formula	system	functional	remark	result
Si<sub>0.5</sub>Ge<sub>0.5</sub>(100) fully covered by OH–Si–Ge–H dimers, with the adsorbates on alternating sides of the row	etch step (*Ge)(*GeH)(*Si)Si(OH) + HCl(g) → (*Ge)(*GeH)(*Si)SiCl + H2O(g) (HCl replacing OH), Si site with initial bond lengths Si–O 1.66 Å, Si–Si 2.36 Å, Si–Ge 2.40 and 2.47 Å, cleavage of the 1.66 Å bond, 1.22 nm² surface cell	r²SCAN+rVV10	one random arrangement of the alloy	final-state length of the newly formed Si–Cl bond 2.08 Å
one Cs atom on a free-standing trigonal-prismatic (1H) MoS<sub>2</sub> monolayer missing one S atom from its upper face	adatom arriving from the upper side, at its relaxed position	r²SCAN+rVV10	-	net atomic charge of Cs from Bader analysis 0.88 e; local magnetic moment on the Cs atom from Hirshfeld partitioning 0.01 Bohr magnetons; total magnetization 1 Bohr magnetons; shortest cesium–sulfur distance 3.67 Å; shortest cesium–molybdenum distance 4.07 Å
F_O in a-InGaZnO<sub>4</sub> (cooling rate 270 K/ps)	oxygen site, original nearest neighbors: Ga 1.82 Å, In 2.14 Å, In 2.32 Å	HSE	a learned potential made the glass; not checked against measurements; one site in one model	transition level (+/−) below E<sub>c</sub> -0.74 eV
monoclinic gallium sesquioxide	H<sub>i</sub>–Sn<sub>Ga</sub>, charge 0, at a 6-fold site of Ga, Cs symmetry, local vibrational mode: the 2nd highest of 3	HSE06 at r²SCAN's lattice	-	harmonic vibrational wavenumber 1517 cm^-1
Cl⁻ + WF<sub>2</sub>Cl<sub>2</sub> dissociation channel of isolated WF<sub>2</sub>Cl<sub>3</sub>⁻	-	ωB97M-V//ωB97X-D3(BJ)	not checked against measurements	ΔE of dissociation at 0 K 2.89 eV
gaseous SiF(CH3)3	p = 10 Pa, p(N<sub>2</sub>) = 100 Pa	unimolecular rate theory on CCSD(T)//PBE0-D3(BJ)	the same calculation in ωB97M-V missed its lab check on main-group rates; faster routes may be missing	log₁₀ of the overall single-step unimolecular decomposition rate (s⁻¹) at 100 °C -35.1; log₁₀ of the overall single-step unimolecular decomposition rate (s⁻¹) at 200 °C -24.5; log₁₀ of the overall single-step unimolecular decomposition rate (s⁻¹) at 300 °C -17.1; log₁₀ of the overall single-step unimolecular decomposition rate (s⁻¹) at 400 °C -11.8; temperature at which the total single-step unimolecular decomposition rate constant reaches 0.01 s⁻¹ 720 °C
1,2,4-triazole adsorbed on α-cristobalite SiO2(101) with 2.4 OSiMe3 and 2.4 OH per nm²	molecular adsorption, coverage 0.61 nm⁻²	r²SCAN+rVV10	not checked against measurements; distant slab atoms move, so it may depend on the cell's size; one of several forms of this termination	adsorption energy E<sub>ads</sub> (negative = exothermic) -0.90 eV
bare Mo(110)	C atom (in C2H5Zn; bonded to 3 H and C) of the adsorbed product of the step ZnEt2 → ZnEt* + Et*, coverage 0.89 per nm²	PBEsol ΔSCF on r²SCAN+rVV10 geometries	its lab check passed, but had no case like this; the product may have lower forms; a charge-transfer final state, so the main line may lie higher	C 1s core-level binding energy relative to E<sub>F</sub> (calibrated against one experimental peak) 284.32 eV